With optB88-vdW//rev-vdW-DF2, we obtain for Cu(acac)2 adsorbed on Al-terminated θ-CuAl2(001) precovered with 5.5 C2H5 per nm² (1.83 nm² cell, acac: acetylacetonate) (remark: the same calculation in rev-vdW-DF2 missed its lab check on clean surfaces; the surface itself rearranges; it may split as it lands; a bond is so stretched that an adsorbate may be little more than its pieces; it binds differently on the clean surface) a weakening of adsorption relative to the clean surface (positive if weaker) of 3.55 eV.

With LAK on r²SCAN geometries, we obtain for a Ga atom (bonded to 4 O; 3.53 Å from the defect) at interstitial H (charge -1; as H on metal; nearest metals In at 1.8 Å, In at 2.0 Å, Ga at 3.3 Å, Ga at 3.4 Å and Ga at 3.5 Å) in amorphous ternary oxide containing indium and gallium in a mole ratio of 3 to 1 (remark: such values missed their lab check; a learned potential made the glass; usually not the lowest form at this charge; includes a lasting rearrangement of the glass) a ⁷¹Ga quadrupolar coupling constant C_Q of 18.7 MHz.

Calculations on a Zn atom (neighbours O at 1.98, 1.98 and 2.00 Å; H at 1.82 Å; nearest metal In at 3.11 Å; 1.82 Å from the defect) at an O vacancy holding two H (charge +1; as two H on metals; the missing O was bonded to 1 In and 3 Zn; nearest metals Zn at 2.0 Å, Zn at 2.1 Å, In at 2.2 Å, Zn at 2.8 Å and Zn at 3.3 Å) in amorphous multicomponent oxide with In, Ga and Zn cations in a mole ratio of 3:1:1 with LAK on r²SCAN geometries (remark: a learned potential made the glass; the structure isn't a minimum in HSE06; the isotropic part lacks core polarization; this form is never the stable one in HSE06) yield an A_iso(⁶⁷Zn) of -18.0 MHz, a smallest-magnitude ⁶⁷Zn A-tensor principal component of -5.8 MHz, a ⁶⁷Zn hyperfine principal value (intermediate in magnitude) of -21.0 MHz and a zinc-67 principal hyperfine parameter A of largest magnitude of -27.3 MHz.

With scalar-relativistic LDA, we obtain for the isolated neutral Mn–Ga diatomic system (lowest-lying state found, measured from the free-atom dissociation limit) (remark: not checked against measurements) a two-body interaction energy at 0.25 Å separation of 8236.8 eV, a two-body interaction energy at 0.3 Å separation of 5336.9 eV, a two-body interaction energy at 0.35 Å separation of 3659.9 eV, a two-body interaction energy at 0.4 Å separation of 2538.7 eV, a two-body interaction energy at 0.45 Å separation of 1744.9 eV and a two-body interaction energy at 0.5 Å separation of 1228.6 eV.

With rev-vdW-DF2//r²SCAN+rVV10, we obtain for bis(2,4-dimethylpentadienyl)ruthenium adsorbed on a full inhibitor layer of acetic acid (bound by AcOH → C2H3O2* + ½ H2; 7.6 per nm²) on bare Ru(0001) (1.57 nm² cell) (remark: not checked against measurements) a molecular adsorption energy (negative if bound) of -0.44 eV.

With LAK with a full core hole on r²SCAN geometries, we obtain for an O atom (neighbours Ga at 1.84 Å (which has 4 O), Zn at 2.01 Å (4 O), In at 2.10 Å (5 O); 2.46 Å from the defect) at an O vacancy (charge +2; the missing O was bonded to 2 In and 1 Zn; nearest metals In at 2.2 Å, Zn at 2.4 Å, In at 2.4 Å, In at 3.1 Å and Zn at 3.2 Å) in amorphous multicomponent oxide with In, Ga and Zn cations in a mole ratio of 2:1:1 (remark: such values missed their lab check; a learned potential made the glass) an E_onset(with defect) − E_onset(without defect) for the same atom's O K-edge absorption of -0.29 eV and a change in oxygen K-edge X-ray absorption centroid energy from that of the same atom without the defect of -0.22 eV.

Calculations on a free-standing [2-1-10] NW (diameter 0.58 nm) of MoP (P-6m2, hexagonal) (6 atoms per unit cell, composition Mo3P3) with RPBE on rescaled r²SCAN geometries (remark: not checked against measurements) yield a formation energy per atom relative to the parent bulk crystal at 0 K of 1.211 eV per atom and a surface excess energy based on nominal area at 0 K of 1.94 J/m^2.

Calculations on the gas-phase oxidative addition RhCl(PF3) + N2H4 → Rh(NH2)2Cl(PF3) with CCSD(T)//ωB97X-D3(BJ) (remark: the same calculation in ωB97M-V missed its lab check on transition metals' reaction enthalpies; the path may end in a higher isomer of the product) yield a heat of reaction ΔH at 298 K of -224.1 kJ/mol.

With ωB97M-V/C-PCM//B3LYP-D4, we obtain for the acid-assisted hydrolytic rupture of the Si–Cl bond in Si(SiH3)3–Cl (a cluster mimicking halogen-etched silicon) by the H3O⁺ ion in aqueous media (3 extra explicit H2O, [etchant] = 1 M, associative pathway) (remark: this method missed its lab check; in ωB97M-V/SMD it lies below a neighboring minimum, so is no barrier from that side; probably too high, as the hydronium must stay beside the bond) a Gibbs free energy change at 25 °C from the separated reactants to transition state 1 (Si-O bond-forming step) of 68.7 kJ/mol.

With PBEsol, we obtain for the band of the O-H stretch of hydrogen-bonded OH bonded to Si (the higher in wavenumber of 2 such; 2 modes per cell) at the reacting site after the step O-H* + SiMe3Cl → O-SiMe3* + HCl on amorphous SiO2 with 4.1 OH/nm² (1.5 nm² per periodic cell) (remark: not checked against measurements; one small patch, and a learned potential made the glass; the product may have lower forms) an infrared intensity per cell for polarization perpendicular to the surface of 30 km/mol.

Calculations on a selenium substitutional on oxygen (Se_O) in monoclinic HfO2 (on O bonded to 3 Hf at 2.08 Å on average, magnetization 0 μB per cell at charge +2 and 1 μB per cell at charge +1) with HSE06 (remark: it has rearranged away from the named sites; one charge is never the lowest (negative U); such values missed their lab check) yield a reorganization energy in charge state +2, from the optimized geometry of charge state +1 of 1.94 eV, a Huang–Rhys factor in charge state +2, starting from the geometry of charge state +1 of 56, an accepting-mode phonon energy ħΩ for charge state +2, along the +2/+1 configuration coordinate of 32 meV, a reorganization energy in charge state +1, from the optimized geometry of charge state +2 of 2.11 eV, a Huang–Rhys factor in charge state +1, starting from the geometry of charge state +2 of 89 and an accepting-mode phonon energy ħΩ for charge state +1, along the +2/+1 configuration coordinate of 21 meV.

With harmonic transition-state theory on rev-vdW-DF2, we obtain for the dissociation of SiClN(C(CH3)(NCH3))(CH3)* into SiN(C(CH3)(NCH3))(CH3)* and Cl* on Si-terminated IrSi(011) (b < a < c setting) (remark: this method missed its lab check on barriers; the saddle has no imaginary mode on a rigid slab) a log10(kf/s⁻¹) at 200 °C of 7.0, a log10(kf/s⁻¹) at 300 °C of 7.9, a log10(kf/s⁻¹) at 400 °C of 8.5 and a common logarithm of the rate constant of the back reaction in s⁻¹ per site, at 300 °C and unit coverages of 7.2.

Calculations on substitutional Os (Mo site) at the 1/2⟨111⟩ dislocation of screw character in Mo (Im-3m, cubic) (b = 1/2⟨111⟩, line direction ⟨111⟩, defect spacing of 8.1 Å along the line) with RPBE on PBEsol geometries (remark: the same calculation in r2SCAN missed its lab check in other metals) yield a defect–dislocation binding energy, positive for attraction of 0.43 eV.

With r²SCAN+rVV10, we obtain for an N atom (bonded to N, and to Ti of the surface) of intact adsorbed N2 on clean TiN(100) (θ = 0.86 nm⁻²) a d_N-N of 1.11 Å, a d(N–Ti_surf) of 2.17 Å and a Δz above the uppermost heavy atom of the adsorbate-free surface of 2.1 Å.

With CCSD(T)//PBE0-D3(BJ), we obtain for the gas-phase reaction Zr(NMe2)2(OH)2 → Zr(NMe2)2(OH) + OH (remark: not checked against measurements) a bond dissociation enthalpy (BDE) at 298 K of 521.1 kJ/mol.

With collision theory for hard spheres 5 Å across, we obtain for the gas-phase protolysis Al(N(CH3)2)3 + CH3OH → Al(N(CH3)2)2(CH3O) + HN(CH3)2 (remark: not checked against measurements; no saddle was found, and the real rate may be far lower) a log10 of an upper limit on the rate constant (cm³ molecule⁻¹ s⁻¹) at 100 °C in the high-pressure limit of -9.4, a log10 of an upper limit on the rate constant (cm³ molecule⁻¹ s⁻¹) at 200 °C in the high-pressure limit of -9.3, a log10 of an upper limit on the rate constant (cm³ molecule⁻¹ s⁻¹) at 300 °C in the high-pressure limit of -9.3 and a log10 of an upper limit on the rate constant (cm³ molecule⁻¹ s⁻¹) at 400 °C in the high-pressure limit of -9.2.